Calculated properties

* SiO$_{2}$ on the {0001} faces of 4H-SiC, C atom (bonded to 3 Si at 1.86 to 1.95 Å and 1 P at 1.89 Å; bonded to the added P; 1.4 Å into the 4H-SiC from the interface at the Si face (0001) of 4H-SiC) at a Si dangling bond (backed by three C) with P in place of the Si (charge 0; 0.6 Å into the 4H-SiC from the interface at the Si face (0001) of 4H-SiC) in a stack: HSE (remark: one small model of the interface) ground-state intrinsic atomic orbital (IAO) charge on the carbon atom -0.95 e